Simulation summary

Q: What does HSE06 give for fluorine incorporated in place of oxygen in the amorphous InGaZnO4 network (O site originally coordinated by Ga (1.83 Å) and two Zn (1.93 and 1.96 Å)) (remark: a learned potential made the glass; not checked against measurements; one site in one model; the ion has left its site, so it's more like an interstitial near a neutral vacancy)?
A: The charge-state transition level (+/−) under the CBM is -0.75 eV.